Calculated properties

Within RPBE, Sn at the (11-21)[1-100] symmetric tilt grain boundary in hcp Ru (one solute atom per 0.84 nm²) (remark: only its sign in r2SCAN was checked against measurements) is found to have a change in ideal work of separation per segregant atom, Rice-Wang thermodynamic model, segregant at its most favourable site on either fracture surface (negative if embrittling) of -2.47 eV. Within DFT (LDA), polar Pca2₁ ZrO2 containing Sc on 6.25% of cation sites together with compensating O-site vacancies on 1.56% of O sites (coherently strained (001) film, 0% biaxial, disorder represented by one Zr30Sc2O63 quasirandom cell, single ferroelectric domain, 1-axis long, 3-axis parallel to the fluorite-referenced polarization) (remark: not checked against measurements) is found to have a clamped-film piezoelectric coefficient d33,f along the film normal of -4.14 pm/V. F at the Σ13 (510)[001] STGB in bcc Mo (one segregated atom for every 0.76 nm² of boundary) was studied in DFT-r2SCAN (remark: only its sign was checked against measurements), where its change in ideal work of separation per segregant atom, Rice-Wang thermodynamic model, segregant remaining at its as-fractured site (negative if embrittling) equals -2.70 eV and its Δ(2γ_int), solute left at its as-cleaved site equals -0.57 J/m². gaseous Si(nBu)Cl3⁺ (doublet, cation of: butyltrichlorosilane) was studied in ωB97X-D3(BJ), where its zero-point vibrational energy (ZPVE) equals 3.458 eV. Within r2SCAN+rVV10, the reaction GeH4(g) → GeH3* + H* (dissociative adsorption) at the two atoms of one dimer (bare Ge and bare Ge) on clean Si(001)-(2×1) surface (A = 2.36 nm² per surface cell) is found to have a d(Ge–Ge) at the TS (bond formed) of 2.90 Å, a TS distance between the H and Ge atoms that become bonded of 1.66 Å, a TS bond length of the Ge–H bond that is cleaved of 1.87 Å and a lower bound on the imaginary mode frequency at the first-order saddle point of 296 cm^-1. Interstitial Rh in 4H-SiC in P63mc (net spin 2 μB at charge +1 and 1 μB at charge 0, in a metastable form at charge 0) was studied in DFT-r2SCAN (remark: the spin is unsure; one vibration describes it poorly; such values missed their lab check), where its S (q = +1, from the q = 0 geometry) equals 22, its effective phonon frequency ħΩ for charge state +1 in the +1/0 configuration coordinate diagram equals 25 meV, its S (q = 0, from the q = +1 geometry) equals 54 and its effective phonon frequency ħΩ for charge state 0 in the +1/0 configuration coordinate diagram equals 22 meV. the gas-phase dissociative ionization e⁻ + MoO2FCl → MoO2Cl + F⁺ + 2 e⁻ was studied in CCSD(T)//ωB97X-D3(BJ) (remark: not checked against measurements; some of this molecule's thresholds have a large triples correction), where its 0 K thermochemical threshold energy equals 22.87 eV. an added oxygen atom in amorphous W2N (in one cell, at the most stable site, with nearby atoms W 1.99, W 2.05, W 2.25, N 2.27 Å away, without zero-point energy) was studied in PBEsol on rescaled r2SCAN geometries (remark: not checked against measurements; a cell of the glass isn't fully settled; a learned potential made the glass), where its energy change per atom on dissolving from triplet O2 gas into the most stable site equals -2.62 eV. an O vacancy in amorphous In-Ga-Zn oxide (In:Ga:Zn = 10:1:1) was studied in DFT-r2SCAN (remark: a learned potential made the glass; not checked against measurements), where its σ(Em) for long-range migration from the deepest site, over samples, q = +2 equals 0.06 eV. Within harmonic transition-state theory on RPBE//rev-vdW-DF2, the reaction N(CH3)2* + N2H4* → HN(CH3)2* + NH2NH* on Mo/N-terminated β-Mo2N(001) is found to have a base-10 logarithm of the per-site reverse rate constant in s⁻¹ at 300 °C and unit coverages of 7.5. zinc blende GaN doped with 2.08% B on the cation sites (no applied stress, one SQS realization with cell contents Ga47BN48) was studied in r2SCAN+rVV10 (remark: not checked against measurements), where its a lattice parameter equals 4.471 Å. the reaction Hf(HN(CH3)2)N* → HfN* + HN(CH3)2* on Hf/N-terminated HfN(100) was studied in harmonic transition-state theory on optB88-vdW//rev-vdW-DF2 (remark: the same calculation in rev-vdW-DF2 missed its lab check on barriers; the program warned about an electronic state), where its log10 of the rate constant of the forward reaction in s⁻¹ at 200 °C equals 4.9, its log10 of the rate constant of the forward reaction in s⁻¹ at 300 °C equals 6.2, its log10 of the rate constant of the forward reaction in s⁻¹ at 400 °C equals 7.1 and its base-10 logarithm of the per-site reverse rate constant in s⁻¹ at 300 °C and unit coverages equals 7.0. Within DFT-r2SCAN, the Σ49 (9-14)[11-2] symmetric tilt grain boundary in bcc Ta (remark: may include another fault beside the boundary; may depend on the cell's size) is found to have a minimum Ta–Ta separation of 2.57 Å. Within DFT-r2SCAN, an O vacancy holding one H in amorphous Ga-Zn oxide (Ga:Zn = 2:1) (total charge +1, r(H–Ga)₁ = 1.66 Å, r(H–Ga)₂ = 1.83 Å, r(H···O) = 2.77 Å to the nearest O) (remark: a learned potential made the glass; this method's wavenumbers just missed their lab check) is found to have a wavenumber of the stiffest harmonic H mode of 1570 cm^-1 and a Bader charge of H of -0.45 e. a perovskite cell of 4 SrTiO3 units with 3 of its strontium atoms replaced by barium (lowest arrangement found, (001) film at 0% biaxial strain, space group Pm, pseudocubic axes a ≤ b) was studied in DFT (LDA) (remark: the same calculation in PBEsol on the r2SCAN+rVV10 structure missed its lab check; for one orientation of the dopants), where its high-frequency dielectric constant along a equals 6.32, its bb component of the electronic dielectric tensor equals 6.32 and its high-frequency dielectric constant along c equals 6.37. the gas-phase reaction MnCp(CO)2(N2) → MnCp(CO)(N2) + CO was studied in a collision-limit estimate on ωB97M(2)//PBE0-D3(BJ) (remark: not checked against measurements; far from the other functionals), where its upper-limit estimate of log10(k∞ / s⁻¹) at T = 200 °C equals -11.4, its upper-limit estimate of log10(k∞ / s⁻¹) at T = 300 °C equals -6.1 and its upper-limit estimate of log10(k∞ / s⁻¹) at T = 400 °C equals -2.4.